| compound | case | theory | remark | result |
|---|---|---|---|---|
| hydroxylated (101) face of α-cristobalite SiO2 with 4.9 OH nm⁻² present as single silanols | those unreacted O-H bonds that were held in place (5 per cell) around the step O-SiMe3* + GaMe3 → O-GaMe2* + SiMe4 (earlier: SiMe3(NMe2) binds at O-H and loses NMe2 as HNMe2), slab model with a cell area of 1.6 nm² | finite-field PBEsol | not checked against measurements; each bond is taken as a local mode | summed IR stretch intensity (before the step, E ⊥ surface) 32 km/mol |
| H-terminated Si(100)-(2×1) (one H per dimer atom) | those unreacted Si-H bonds that were held in place (5 per cell) around the step Si-H* + Hf(NEtMe)4 → Si-Hf(NEtMe)3* + HNEtMe, slab model with a cell area of 1.2 nm² | finite-field PBEsol | not checked against measurements; each bond is taken as a local mode | summed IR stretch intensity (before the step, E ⊥ surface) 68 km/mol |
| amorphous InGaZnO4 with 6.9 OH/nm² | those unreacted O-H bonds that were held in place (2 per cell) around the step O-H* + O-SiH2(NEt2)* → (O)2SiH2* + HNEt2 (earlier: SiH2(NEt2)2 binds at O-H and loses NEt2 as HNEt2), slab model with a cell area of 1.2 nm² | finite-field PBEsol | not checked against measurements; one small patch, and a learned potential made the glass; the product may have lower forms; each bond is taken as a local mode | total IR int. of their str. modes (after step, out-of-plane E-field) 42 km/mol |